compound  symmetry  theory  remark  energy of mixing from GeSi2 and SnSi2 in the C2/m structure [meV/atom]
SnGe3Si8  P1  r²SCAN  doubtful: it includes the strain energy of another functional's geometry  9.809